First-principles data

Task: estimate the B2GP-PLYP-D3(BJ)//ωB97X-D3(BJ) result for the gas-phase dissociative electron attachment e⁻ + SnMe2(OH) → SnMe(OH)⁻ + CH3 (remark: not checked against measurements).
Answer: thermochemical threshold energy at 0 K 0.60 eV

Q: What does HSE06 ΔSCF on r2SCAN+rVV10 geometries give for an N atom (in C6H17HfN2O; bonded to 2 C and Hf; one of 2 alike) of the adsorbed product of the step O-Hf(NEtMe)3* + H2O → O-Hf(NEtMe)2(OH)* + HNEtMe (earlier: Hf(NEtMe)4 binds at O-H and loses NEtMe as HNEtMe) on α-Al2O3 (0001) (hydroxylated, bridging OH: 15.3 nm⁻²) (surface coverage 0.73 nm⁻²) (remark: not checked against measurements; the product may have lower forms)?
A: The core-level N 1s binding-energy shift (relative to N bonded to 2 C and Hf in gaseous Hf(NEtMe)4) is -1.40 eV.

Task: estimate the HSE06-D3(BJ)//r2SCAN+rVV10 result for the reaction Hf* + 4 F* + 3 H(Me2amd)(g) → Hf vacancy + HfF(Me2amd)3(g) + 3 HF(g) (Me2amd = N,N'-dimethylacetamidinate) at a top Hf atom (originally bonded to 5 F and 1 O) on amorphous HfO2 with 6.7 F/nm² (cell area 1.19 nm²) (remark: r2SCAN+rVV10 missed its lab check on which materials etch; one patch of a glass that a learned potential made; the surface is metastable, as it has a lower form).
Answer: overall reaction energy per atom removed 5.11 eV

Q: What does transition-state theory on optB88-vdW//r2SCAN+rVV10 give for tricarbonyl(trimethylenemethane)ruthenium adsorbed on a full inhibitor layer of acetylacetone (enol) (bound by Hacac + OH* → C5H7O2* + H2O; 2.0 per nm²) on OH-terminated amorphous TiO2 (4.1 OH nm⁻²) (supercell area of 1.46 nm²) (remark: not checked against measurements; one patch of a glass that a learned potential made; with estimated vibrations)?
A: The Arrhenius activation energy of molecular desorption (250 °C) is 0.92 eV, the log10 of the rate constant of molecular desorption in s⁻¹ (150 °C) is 6.6, the log10 of the rate constant of molecular desorption in s⁻¹ (250 °C) is 8.7 and the log10 of the rate constant of molecular desorption in s⁻¹ (350 °C) is 10.1.

Task: estimate the r2SCAN-D4//rev-vdW-DF2 result for the sublimation Ga2(C8H15N2)2(Et)4(s) → Ga2(C8H15N2)2(Et)4(g) (C8H15N2 has SMILES CCC(C)N=C1CCC[N-]1) (molecular crystal, P21/c symmetry, primitive-cell Z = 2, hypothetical structure with the Al analogue as template) (remark: the same calculation in rev-vdW-DF2 missed its lab check on differences between like compounds).
Answer: static sublimation energy (no vibrations) 145.2 kJ/mol, sublimation enthalpy at 298 K 142.4 kJ/mol and D4 dispersion part of the static sublimation energy 103.6 kJ/mol

Q: What does r2SCAN on r2SCAN+rVV10 geometries give for Fe-for-Al substitution at the (21-30) 180° domain wall of wurtzite-structure AlN (IDB* model, kink interval 2½ cells, step mechanism: kink motion, charge: 0, wall area per defect: 82 Å²) (remark: not checked against measurements)?
A: The binding energy to the wall (positive if they attract) is 0.018 eV and the size of its energy difference between the two domains is 0.000 eV.

Q: What does DD-RSH-CAM give for substitutional B on the N site (BN) in alpha-Si3N4 (at the 2a Wyckoff position with 3 Si nearest neighbours, average distance 1.73 Å)?
A: The emission width at 300 K (hole capture at charge -1) is 0.75 eV.

Q: What does PBEsol give for the band of the O-C stretch of CH3 bonded to O (mixed with the skeletal bend at Si bonded to C and three O; Si-O stretch of O bonded to C and Si; the higher in wavenumber of 2 such; one mode per cell) at the reacting site after the step O-H* + SiPh(OMe)3 → O-SiPh(OMe)2* + MeOH on amorphous SiO2 with 4.1 OH per nm² (1.5 nm² cell) (remark: such values missed their lab check in r2SCAN+rVV10; one small patch, and a learned potential made the glass; the product may have lower forms)?
A: The harmonic wavenumber is 1101 cm-1.

Task: estimate the ωB97M(2) with measured sublimation enthalpies result for the reaction 4 Zn(C2H5)2(g) + MoCl4(g) → Mo(s) + 4 Zn(C2H5)Cl(g) + 4 C2H4(g) + 2 H2(g) (remark: the same calculation in ωB97M-V missed its lab check).
Answer: reaction enthalpy at 298 K -1.25 eV

Q: What does r2SCAN+rVV10 give for an O atom (bonded to C and Hf; one of 4 alike) of gaseous tetraethoxohafnium (Hf(OEt)4) (isolated molecule)?
A: The bond length O-C is 1.40 Å and the bond length O-Hf is 1.92 Å.

Q: What does HSE06 give for Si-on-In substitutional defect near the amorphous HfO2/amorphous In3GaZn2O8 heterointerface (in the amorphous In3GaZn2O8, 3.3 Å away from interface 1) (remark: one site in one model; shallow levels aren't counted)?
A: The stable charge across the gap of amorphous In3GaZn2O8 is 1 e.

Task: estimate the r²SCAN result for the H atom at the [1-100]-axis symmetric tilt grain boundary on the (11-23) plane of hcp Ru (solute coverage of one atom per 0.83 nm²) (remark: this method missed its lab check).
Answer: segregation energy from an interstitial site in bulk Ru (negative if bound) (most stable site) -0.21 eV